Formula & System & Theory & ¹¹B isotropic HFCC [MHz] & Axial part b of the boron-11 hyperfine tensor (where A∥ = a + 2b) [MHz] & Nuclear quadrupole coupling constant of ¹¹B [MHz] & Local spin population from Voronoi analysis [electrons] \\
\hline
zinc-blende BN & C–Be complex (C_N–Be_B), charge -1, spin 1/2, about C3v symmetry, nucleus: B with 1 C at 1.55 Å and 3 N at 1.57 to 1.59 Å, 1.55 Å from the atom with the most spin, mean of 3 alike & DD-PBE0 on HSE06 geometries & -14.0 & 3.07 & -1.53 & 0.006 \\